Calculated properties

Formula & Case & Theory & Remark & Energy change on adsorption of the intact molecule (negative if bound) [eV] \\
\hline
amorphous HfO$_{2}$ with 6.7 OH per 100 Å² of surface & tetrakis(ethylmethylamido)hafnium adsorbed on a full inhibitor layer of ethanol (bound by EtOH + OH* → C2H5O* + H2O; 5.9 per nm²), in-plane cell area 1.19 nm² & r²SCAN+rVV10 & not checked against measurements; crowded by its periodic images; one patch of a glass that a learned potential made & -0.94 \\
bare (111) face of platinum & MoO2Cl2 adsorbed on a full inhibitor layer of acetic acid (bound by AcOH → C2H3O2* + ½ H2; 7.2 per nm²), less one molecule per cell,, in-plane cell area 1.67 nm² & rev-vdW-DF2//r²SCAN+rVV10 & not checked against measurements & -0.59 \\